Formula	Space group	System	Functional	Remark	Result
PdZrSi	P6̄2m	(101̄0) face, film thickness 22.8 Å	PET-OMat-S (machine-learned potential)	-	specific surface energy 2.0 J/m²
TaWVC₃	P3m1	(112̄0) face, film thickness 9.2 Å	HISS+SOC	doubtful: it includes the strain energy of another functional's geometry	specific surface energy 2.8 J/m²
V₈NbHf₃	Cm	neutral vanadium vacancy (Vac_{V}) (site 2 of 4), supercell size: 36 atoms, reference: pure elements	BEEF-vdW	doubtful: it includes the strain energy of another functional's geometry	E_form 1.9 eV
PtSc₆Se₂	P6̄2m	-	DFT-HSE06	-	density of states within about 0.2 eV of the Fermi energy 0.802 states/eV per atom
Nb₇Ti	I4/mmm	-	PET-OMAD-S (machine-learned potential)	-	elastic stiffness c44 12.07 GPa; Voigt-Reuss-Hill Poisson ratio ν_VRH 0.437; polycrystalline longitudinal sound velocity 4.441 km s⁻¹; S-wave velocity of the polycrystalline material 1.489 km s⁻¹; Debye temperature from elastic constants 194.7 K
GaZnNS	Pmc2₁	-	DFT-r2SCAN	-	ΔEf -0.6 eV/atom
LuNa₃Cl₆	R3	neutral Na vacancy (VNa) (site 2 of 3), supercell size: 30 atoms, reference: pure elements	DFT-PBEsol	-	E_form 5.0 eV
Cu₅AuPt₂	I4/mmm	-	TASK	-	density of states within about 0.4 eV of the Fermi energy 0.342 states/eV per atom